Crystal & Space group & Case & Method & Remark & Result \\
\hline
pristine Co(0001) & - & C atom (bonded to 2 H, C and S) of intact adsorbed EtSH, θ = 1.19 nm⁻² & r2SCAN ΔSCF on r2SCAN+rVV10 geometries & not checked against measurements; at best metastable, as a reacted form is lower & core-level C 1s binding-energy shift (relative to C bonded to 2 H, C and S in gaseous EtSH, after adding the adsorbate-free surface's work function) -1.37 eV; initial-state part of the C 1s shift (relative to C bonded to 2 H, C and S in gaseous EtSH, after adding the adsorbate-free surface's work function) 1.48 eV; final-state (screening) part of the C 1s shift (relative to C bonded to 2 H, C and S in gaseous EtSH, after adding the adsorbate-free surface's work function) -2.85 eV \\
[Ba(H₂O)₉]²⁺ = [Ba(OH)(H₂O)₇]⁺ + H₂O + H⁺ (aqueous) & - & - & ωB97M-V/SMD//B3LYP-D4 with no outer waters and a literature proton hydration energy & this method missed its lab check; the method's mean absolute error on like measurements is 4.1 log units & pKa at 25 °C 14.5; standard Gibbs energy of reaction at 25 °C 82.7 kJ/mol \\
Mo(C₆H₆)₂ on NH₂/OH/NH-terminated amorphous Si₂N₂O (1.7/3.4/3.4 groups per nm²) & - & coverage 0.85 × 10¹⁴ cm⁻², molecular state & r2SCAN+rVV10 & not checked against measurements; one small patch, and a learned potential made the glass; the surface is metastable, as it has a lower form & adsorption energy (negative if bound) -0.83 eV \\
gaseous LaI2 & - & name: lanthanum diiodide & binary-encounter-Bethe (BEB) theory on Hartree-Fock orbitals with an ωB97M-V threshold & not checked against measurements; Hartree-Fock's electronic state may differ from DFT's & peak total electron-impact ionization cross section 17.5 Å²; electron energy at the peak of the ionization cross section 50 eV \\
one Re atom on free-standing graphene with a six-atom hole (one ring) whose 6 rim atoms each carry one F & - & - & HSE06+rVV10 on r2SCAN+rVV10 geometries & the same calculation in r2SCAN+rVV10 missed its lab check; a lower state that displaces an atom of the sheet isn't counted & energy relative to an adatom on the pristine sheet (at its deepest site) -0.57 eV \\
the gas-phase dissociative ionization e⁻ + AlH2Me → AlHMe + H⁺ + 2 e⁻ & - & - & B2GP-PLYP-D3(BJ)//ωB97X-D3(BJ) & not checked against measurements & thermochemical threshold energy at 0 K 17.10 eV \\
gas-phase reaction Si(OEt)4 + NH3 → Si(NH2)(OEt)3 + EtOH & - & - & transition-state theory on ωB97M(2)//PBE0-D3(BJ) & not checked against measurements; the barrier from the reactants' complex may be much higher & log10 of the rate per molecule in s⁻¹ under 100 Pa of the co-reactant (200 °C) -11.7; log10 of the rate per molecule in s⁻¹ under 100 Pa of the co-reactant (300 °C) -9.3; log10 of the rate per molecule in s⁻¹ under 100 Pa of the co-reactant (400 °C) -7.5 \\
R3m phase of InGaZnO₄ with calcium impurities occupying 6.25% of the zinc lattice sites (7.7×10²⁰ per cm³) & - & crystal with separate Ga and Zn layers, neutral dopants in a periodic supercell, undoped r2SCAN lattice parameters, without SOC & LAK on r2SCAN geometries & not checked against measurements & number of free carriers per dopant in the host's bands 0.00 \\
amorphous Ta₂O₅ surface with an OH density of 4.7 nm⁻² & - & reaction O-H* + MoF6 → O-MoF5* + HF, A = 1.27 nm² per cell & r2SCAN+rVV10 & one patch of a glass that a learned potential made; other bonds change too; the slab has a lower form & length of the new Mo-O bond in the product 1.76 Å \\
polar orthorhombic (Pca21) Hf0.5Zr0.5O2 with La on 6.25% of the cation sites and F on 3.12% of the anion sites & - & stress-free, one quasi-random Hf15Zr15La2O62F2 cell & HSE06 hybrid DFT & - & mean static permittivity (at fixed strain) 23.5; static permittivity along the long axis a (at fixed strain) 19.9; static permittivity along b (at fixed strain) 25.3; static permittivity along the polar axis c (at fixed strain) 25.4 \\
uncovered GaN(101̄0) surface & - & reaction HfCl4 → HfCl3* + Cl* (dissociative adsorption), A = 0.99 nm² per surface cell & transition-state theory on HSE06-D3(BJ)//r2SCAN+rVV10 & r2SCAN+rVV10 missed its lab check on barriers & log10 of the rate constant of crossing the barrier in s⁻¹ (from the adsorbed state, 100 °C) 8.5; log10 of the rate constant of crossing the barrier in s⁻¹ (from the adsorbed state, 200 °C) 9.4; log10 of the rate constant of crossing the barrier in s⁻¹ (from the adsorbed state, 300 °C) 10.1; log10 of the rate constant of crossing the barrier in s⁻¹ (from the adsorbed state, 400 °C) 10.5 \\
Si₄O₅N₂/Si(001) & - & Si dangling bond (backed by three Si, a model of the Pb1 centre) near the interface, 1.0 Å into the Si from interface 2, total charge 0, reaction: Si-H → bare Si + H in a nearby bond & r2SCAN + harmonic transition-state theory & one path at one site in one model; the products have a lower arrangement; only H's modes are counted; no tunnelling; the same calculation in HSE06 missed its lab check & kinetic isotope effect on the reverse rate, hydrogen over deuterium (at 125 °C) 2.0; kinetic isotope effect on the reverse rate, hydrogen over deuterium (at 400 °C) 1.6 \\
amorphous InGaZnO4 of low density (5.24 g/cm³) & - & Zn atom (bonded to 4 O; 3.16 Å from the defect) at an O vacancy holding one H (charge -1; as H on metal; the missing O was bonded to 1 In, 1 Ga and 1 Zn; nearest metals Ga at 1.8 Å, Zn at 2.1 Å, In at 2.3 Å, Zn at 2.9 Å and Zn at 3.2 Å) & LAK on r2SCAN geometries & such values missed their lab check; a learned potential made the glass; it may ionize in a larger cell; metals trap two of the electrons, and in HSE06 such forms are almost never as stable as charge +1 & quadrupole coupling C_Q of ⁶⁷Zn 20.7 MHz \\
Si(100)-(2×1), with one NH2 and one H on each dimer, and every NH2 on the same side of the row & - & reaction Si-H* + SiMe3(NMe2) → Si-SiMe3* + HNMe2 (SiMe3(NMe2) = (dimethylamino)trimethylsilane), 1.18 nm² cell, gas at 10 Pa & transition-state theory on HSE06-D3(BJ)//r2SCAN+rVV10 & r2SCAN+rVV10 missed its lab check on sticking probabilities; a higher saddle may lie on the way; the saddle covers only part of the step; with estimated vibrations & log10 of the net rate per site in s⁻¹, ignoring competing reactions (150 °C) -13.6; log10 of the net rate per site in s⁻¹, ignoring competing reactions (250 °C) -11.7; log10 of the net rate per site in s⁻¹, ignoring competing reactions (350 °C) -10.3; log10 of the net rate per site in s⁻¹, ignoring competing reactions (450 °C) -9.3 \\
polar orthorhombic (Pca21) HfO2 with Mg on 3.12% of the cation sites and compensating vacancies on 1.56% of the O sites & - & (001) film at 0% biaxial strain, one quasi-random Hf31MgO63 cell, uniform polarization reversal through the tetragonal structure & r2SCAN+rVV10 & the tetragonal structure is distorted & volume per cation site (at the transition state) 33.16 Å³; computed band gap (at the transition state) 4.8 eV \\
one Rh atom on free-standing monolayer 1H-WS2 with two neighbouring S vacancies in the upper face & - & where it lands from above, in a periodic sheet of 79 atoms & r2SCAN+rVV10 & - & highest filled level relative to the vacuum (on the atom's side) -5.52 eV; lowest empty level relative to the vacuum (on the atom's side) -4.95 eV \\
amorphous oxide of In and Ga in the atomic ratio 2:1 & - & In atom (neighbours O at 2.12, 2.13, 2.17 and 2.26 Å; nearest metal In at 3.26 Å; 1.82 Å from the defect) with the most spin in its sphere at an O vacancy (charge +1; the missing O was bonded to 2 In and 1 Ga; nearest metals In at 1.8 Å, In at 2.1 Å, Ga at 2.6 Å, Ga at 3.2 Å and Ga at 3.4 Å) & HSE06 on r2SCAN geometries & a learned potential made the glass; this form is never the stable one in HSE06 & net s spin on the atom (in its PAW sphere) 0.156 electrons; net p spin on the atom (in its PAW sphere) 0.095 electrons; net d spin on the atom (in its PAW sphere) 0.004 electrons \\
Ru(CH3CH(CH2)CH3)Cl(CO)3 adsorbed on Al-terminated RuAl(100) & - & - & RPBE//rev-vdW-DF2 & the same calculation in rev-vdW-DF2 missed its lab check & formation energy (against Ru(s), CH4(g), H2O(g), HCl(g) and H2(g)) 7.69 eV \\
uncharged aqueous species [In(C₆H₅O₇)(H₂O)₃] & - & octahedral, singlet, ligand bound by 1 alcohol O and 2 carboxyl O, protonated at carboxyl O; ligand, in any protonation state: citrate & B3LYP-D4/C-PCM with no outer waters & - & O-H bond length of the most positive H 0.974 Å; zero-point energy 501.7 kJ/mol; coordination number of In 6 \\
single-layer SnTe with the SnS-type structure & - & biaxially strained by -1%, homogeneous polarization reversal with the lattice clamped & HSE06 on r2SCAN+rVV10 geometries & not checked against measurements; rough at this method's coarser settings; not at this method's own saddle & switching barrier 7.33 meV per 4-atom cell \\
MoO₂Br₂* + Si* → MoO₂Br* + SiBr* on Mo(110) predosed to 10.7 Si per nm² & - & in-plane cell area 1.12 nm² & harmonic transition-state theory on optB88-vdW//rev-vdW-DF2 & the same calculation in rev-vdW-DF2 missed its lab check on clean surfaces' barriers; an adsorbed state may be short-lived; the surface itself rearranges; only an estimate, as no saddle converged; may be too fast, as any rise to the separated fragments isn't counted & log10 of the forward rate constant in s⁻¹ (200 °C, per site at unit coverages) 7.8; log10 of the forward rate constant in s⁻¹ (300 °C, per site at unit coverages) 8.5; log10 of the forward rate constant in s⁻¹ (400 °C, per site at unit coverages) 8.9 \\
rhombohedral Al₂O₃ & #167 & corundum phase, (0001) biaxial tension, equal in-plane strains, relaxed along the plane normal & r2SCAN meta-GGA & - & volume change (at 12% biaxial strain) 19.4 %; volume change (at 14% biaxial strain) 23.0 % \\
hydrogen interstitial (H_i) in a-In-Ga-Zn-O with In:Ga:Zn = 2:1:2 & - & - & DD-PBE0 + transition-state theory with r2SCAN prefactors & a learned potential made the glass; the activation energy is too high, to judge by measurements & standard deviation over samples of the activation energy of the defect's diffusivity (charge +1, 100 to 400 °C) 0.20 eV \\
surface reaction Al(C₂H₅)₃F_ads → Al(C₂H₅)₂F_ads + C₂H₅_ads at the Al/Ir-terminated (110) surface of IrAl & - & - & r2SCAN+rVV10//rev-vdW-DF2 & this method puts whole depositions too far uphill; a bond is so stretched that an adsorbate may be little more than its pieces & reaction energy (each species adsorbed separately) -0.71 eV \\
the gas-phase dissociation PHF → PF + H & - & - & CCSD(T)//ωB97X-D3(BJ) & not checked against measurements & bond dissociation energy at 0 K 3.05 eV \\
adsorbate-free Si(001)-(2×1) with one As atom immediately below the reaction site & - & reaction SiH4(g) → SiH3* + H* (dissociative adsorption) at the two atoms of one dimer (bare Si and bare Si), A = 2.36 nm² per surface cell & transition-state theory on HSE06-D3(BJ)//r2SCAN+rVV10 & r2SCAN+rVV10 missed its lab check on barriers; its electronic state is in doubt & log10 of the rate constant of crossing the barrier in s⁻¹ (from the adsorbed state, 800 °C) 10.4; log10 of the rate constant of crossing the barrier in s⁻¹ (from the adsorbed state, 1000 °C) 10.7 \\
vacuum-separated HfO₂ (1̄11) slab containing 6 cation layers and constructed from the monoclinic structure (space group P21/c) & - & 2×1 surface cell, no adsorbates & r2SCAN+rVV10 & not checked against measurements; the k-mesh can miss a band edge & electron affinity (from the bulk band edge, mean of both faces) 2.73 eV \\
α-cristobalite SiO₂(101) with 4.9 Q³ silanols/nm² & - & C atom (in a molecule with no bond to the surface; bonded to 3 H and C) of intact adsorbed EtOH, θ = 0.61 nm⁻² & r2SCAN ΔSCF on r2SCAN+rVV10 geometries & not checked against measurements & core-level C 1s binding-energy shift (relative to C bonded to 3 H and C in gaseous EtOH) 0.18 eV; initial-state part of the C 1s shift (relative to C bonded to 3 H and C in gaseous EtOH) 0.80 eV; final-state (screening) part of the C 1s shift (relative to C bonded to 3 H and C in gaseous EtOH) -0.62 eV \\
Sc/Ta co-substituted rutile TiO₂ (1 Sc and 1 Ta per 8 f.u., each replacing one Ti) & - & lowest-energy config. found, stress = 0, SG Cm & r2SCAN+rVV10 & not checked against measurements; functionals give different space groups & share of O in the valence band edge 0.98; share of Ti in the conduction band edge 0.92 \\
gaseous Hf(MeCp)(NMe2) & - & name: (dimethylamido)(methylcyclopentadienyl)hafnium & ωB97M-V//ωB97X-D3(BJ) & a ground state's spin is unsure; spin-contaminated & ground-state spin multiplicity 1 \\
cubic InP & #216 & O-on-P substitution paired with a vacant In site, charge -2, atom: In with 1 O at 2.17 Å and 3 P at 2.58 Å, 2.2 Å from the defect & PBEsol ΔSCF on r2SCAN geometries & such values missed their lab check, which had only other elements; one k-point can split like atoms by about 0.3 eV & core-level In 3d binding-energy shift (relative to the perfect crystal) -0.17 eV \\
rock salt AlN & - & stress-free & r2SCAN+rVV10 & - & mean Bader charge of Al 2.55 e; mean Bader charge of N -2.55 e \\